Simulation summary

With PBE+D3(BJ), we obtain for an atomically thin sheet of 3R-tantalum disulphide (number of layers: 1) an E_form of -1.06 eV per atom.
With MACE-MPA-0 (machine-learned potential), we obtain for In3GaO6 [R32] an E_form of -1.77 eV per atom.
Calculations on WVTi3Si3 [No. 182] with optB88-vdW yield an E_form of -0.58 eV per atom.
Calculations on Mg2CdHgI8 [Pm] with PBE+D3 (remark: doubtful: it includes the strain energy of another functional's geometry) yield an E_form of -0.96 eV per atom.
Calculations on thallium arsenic selenide (Tl3AsSe3) [No. 160] with GGA-PBEsol yield an E_form of -0.25 eV per atom.
Calculations on PtPd3Te4 [No. 164] with GGA-PBE (remark: doubtful: it includes the strain energy of another functional's geometry) yield an E_form of -0.23 eV per atom.
With LDA, we obtain for Ni2LaGe2 [No. 139] an E_form of -0.67 eV per atom.
With PET-MAD-S 1.6 (machine-learned potential), we obtain for Sn2SSe [Pmn21] an E_form of -0.48 eV per atom.
With TPSS, we obtain for Al6P3Sb2As [No. 6] (remark: doubtful: it includes the strain energy of another functional's geometry) an E_form of -0.39 eV per atom.
With RPBE, we obtain for barium zinc fluoride (BaZnF4) [No. 36] (remark: doubtful: it includes the strain energy of another functional's geometry) an E_form of -3.13 eV per atom.
Calculations on CoBaO2 [No. 152] with GGA-PBE (remark: doubtful: it includes the strain energy of another functional's geometry) yield an E_form of -1.73 eV per atom.
With LDA, we obtain for delta-Al3Ni2 an E_form of -0.67 eV per atom. Experiment gives it a formation enthalpy of -282.42 kJ/mol (298 K).
Calculations on Na2Zn2S3 [P21/c] with GGA-PBE (remark: doubtful: it includes the strain energy of another functional's geometry) yield an E_form of -0.91 eV per atom.
Calculations on Ga3InP2Sb2 [No. 42] with SevenNet-l3i5 (machine-learned potential) yield an E_form of -0.22 eV per atom.
Calculations on an atomically thin sheet of Ti4N4Cl3Br [No. 42] (number of layers: 1) with r2SCAN+D3(BJ)-ATM yield an E_form of -1.80 eV per atom.
Calculations on an atomically thin sheet of vanadyl molybdate (VMoO5) [No. 85] (number of layers: 1) with r2SCAN+rVV10 (remark: doubtful: it includes the strain energy of another functional's geometry) yield an E_form of -2.21 eV per atom.